Calculated properties

vacancy-compensated Lu-doped HfO<sub>2</sub> (monoclinic, P21/c) with 6.25% Lu on cation sites and 1.56% vacancies on O sites, clamped to the polar phase's (001) plane at +2% biaxial strain, in its own lowest orientation, one quasi-random Hf30Lu2O63 cell
functional: r2SCAN+rVV10
average Bader charge of Lu: 2.20 e
average Bader charge of Hf: 2.72 e
average Bader charge of O: -1.36 e